According to MGGAC, a Cd3S2Te(010) slab (Imm2, No. 44) (19.3 Å film) has an E_vac − E_VBM of 5.76 eV.
According to r2SCAN+rVV10, a freestanding sheet of ThSrBr6 (Pmma, No. 51) (2 layers) has an E_vac − E_VBM of 6.98 eV.
According to PBEsol, a (001) film of NdTeCl (about 8 Å thick, with Se for the outermost Te) has an E_vac − E_VBM of 5.63 eV.
At the HSE06 level, a freestanding sheet of CaO4Cl2 shows an E_vac − E_VBM of 5.86 eV.
At the HSE06 level, a CoSr3C3N3(0001) slab (P63/m, No. 176) (8.0 Å film) shows an E_vac − E_VBM of 2.21 eV.
According to HSE06+D3, a freestanding sheet of NbSe2Cl2 (P-1, No. 2) (1 layer) has an E_vac − E_VBM of 5.92 eV.
At the r²SCAN level, a BeGeSb2(110) slab (I-42d, No. 122) (4.1 Å film) shows an E_vac − E_VBM of 5.10 eV.
At the HSE06 level, a SnZnCs2Te4(100) slab (I-42m, No. 121) (9.0 Å film) shows an E_vac − E_VBM of 5.70 eV.
According to vdW-DF2, a Pb4MgS2Se3(11-20) slab (R3m, No. 160) (8.3 Å film) (remark: doubtful: the cells may differ in a second way, such as a distortion that only some of them made, so their differences needn't come from the stated change) has an E_vac − E_VBM of 4.99 eV.
According to r²SCAN, the (11-20) surface of In3AlN3P (P3m1) (3.5 Å film) has an E_vac − E_VBM of 5.49 eV.
According to PBEsol, a V3CaO8(110) slab (C2/m, No. 12) (4.7 Å film) has an E_vac − E_VBM of 5.74 eV.
At the HSE06+D3 level, a freestanding sheet of HgPF6Br (P1, No. 1) (2 layers) (remark: doubtful) shows an E_vac − E_VBM of 11.12 eV.
According to N12, a magnesium sesquicarbide(010) slab (C2/m, No. 12) (14.0 Å film) has an E_vac − E_VBM of 3.90 eV.
At the r2SCAN+D3(BJ) level, a freestanding sheet of ordered MoSSe0.5Te0.5 (Pm, No. 6) (3 layers) (remark: doubtful) shows an E_vac − E_VBM of 4.01 eV.
According to HSE06+D3, a freestanding sheet of tin diselenide (R-3m, No. 166) (5 layers) has an E_vac − E_VBM of 6.53 eV.
At the HSE06 level, a NbSeI(001) slab (F-43m, No. 216) (10.7 Å film) shows an E_vac − E_VBM of 5.30 eV.